At the r²SCAN+rVV10//rev-vdW-DF2 level, solid Fe(C10H16N)2 (C10H16N has SMILES CC(C)(C)NCc1ccc[cH-]1) (molecular crystal, P21, Z = 2 (primitive cell)) (remark: the same calculation in rev-vdW-DF2 missed its lab check on differences between like compounds) shows an E_sub (no ZPE or thermal corrections) of 142.0 kJ mol⁻¹ and an approximate solid-to-gas enthalpy change at 298 K (static energy change − 2RT) of 137.1 kJ mol⁻¹.
At the PBE0-D4//rev-vdW-DF2 level, solid Pd(C11H21N2)2 (C11H21N2 has SMILES CC(=CC(C)=NC(C)C)[N-]C(C)C) (2 formula units per primitive cell of the P-1 molecular crystal) (remark: the same calculation in rev-vdW-DF2 missed its lab check on differences between like compounds) shows an E_sub (no ZPE or thermal corrections) of 116.8 kJ mol⁻¹, an approximate solid-to-gas enthalpy change at 298 K (static energy change − 2RT) of 111.8 kJ mol⁻¹ and a D4 term of the sublimation energy excluding zero-point and thermal effects of 138.9 kJ mol⁻¹.
According to r²SCAN-D4//rev-vdW-DF2, solid Mn(C5H4I)(CO)3 (C5H4I has SMILES Ic1cc[cH-]c1) (molecular crystal, space group P212121, 4 formula units per primitive cell) (remark: the same calculation in rev-vdW-DF2 missed its lab check on differences between like compounds) has an E_sub (no ZPE or thermal corrections) of 87.2 kJ mol⁻¹, a molar sublimation enthalpy Δ_subH_m(298 K) of 82.1 kJ mol⁻¹ and a D4 term of the sublimation energy excluding zero-point and thermal effects of 48.8 kJ mol⁻¹.
At the r²SCAN+rVV10//rev-vdW-DF2 level, solid Eu(diglyme)(hfac)3 (crystalline molecular solid, P21/c, 4 formula units per primitive unit cell, crystallographic disorder removed in the model) (remark: the same calculation in rev-vdW-DF2 missed its lab check on differences between like compounds) shows an E_sub (no ZPE or thermal corrections) of 184.4 kJ mol⁻¹ and an approximate solid-to-gas enthalpy change at 298 K (static energy change − 2RT) of 179.4 kJ mol⁻¹.
At the rev-vdW-DF2 level, the sublimation 1/2 Al2(C8H18As)2(Et)4(s) → AlAsC12H28(g) (C8H18As has SMILES CC(C)(C)[As-]C(C)(C)C) (hypothetical molecular crystal isostructural with its indium counterpart, space group P2/c, 2 formula units per primitive cell) (remark: this method missed its lab check on differences between like compounds; this functional's sublimation energies depend on the pseudopotentials) shows an E_sub (no ZPE or thermal corrections) of 181.2 kJ mol⁻¹ and an approximate solid-to-gas enthalpy change at 298 K (static energy change − 2RT) of 176.2 kJ mol⁻¹.
According to r²SCAN+rVV10//rev-vdW-DF2, solid Ga(C9H15O2)3 (C9H15O2 has SMILES CCCCC(C(C)=O)=C(C)[O-]) (hypothetical molecular crystal isostructural with its cobalt counterpart, space group P-1, 2 formula units per primitive cell) (remark: the same calculation in rev-vdW-DF2 missed its lab check on differences between like compounds) has an E_sub (no ZPE or thermal corrections) of 205.2 kJ mol⁻¹ and an approximate solid-to-gas enthalpy change at 298 K (static energy change − 2RT) of 200.3 kJ mol⁻¹.
According to r²SCAN-D4//rev-vdW-DF2, solid Fe(C9H10BN6)2 (C9H10BN6 has SMILES c1cnn([BH-](n2cccn2)n2cccn2)c1) (molecular crystal, space group P42/ncm, 4 formula units per primitive cell) (remark: the same calculation in rev-vdW-DF2 missed its lab check on differences between like compounds) has an E_sub (no ZPE or thermal corrections) of 138.3 kJ mol⁻¹, a molar sublimation enthalpy Δ_subH_m(298 K) of 134.5 kJ mol⁻¹ and a D4 term of the sublimation energy excluding zero-point and thermal effects of 102.6 kJ mol⁻¹.
At the rev-vdW-DF2 level, the sublimation In2(C4H11OSi)2(CH2SiMe3)4(s) → In2(C4H11OSi)2(CH2SiMe3)4(g) (C4H11OSi has SMILES C[Si](C)(C)C[O-], CH2SiMe3 has SMILES C[Si](C)(C)[CH2-]) (molecular crystal, space group P-1, 2 formula units per primitive cell, hypothetical packing copied from the Ga analogue) (remark: this method missed its lab check on differences between like compounds; this functional's sublimation energies depend on the pseudopotentials) shows an E_sub (no ZPE or thermal corrections) of 170.9 kJ mol⁻¹, a molar sublimation enthalpy Δ_subH_m(298 K) of 167.3 kJ mol⁻¹, a static sublimation energy without molecular relaxation of 183.8 kJ mol⁻¹ and a negative of the intramolecular strain energy in the crystal of -12.9 kJ mol⁻¹.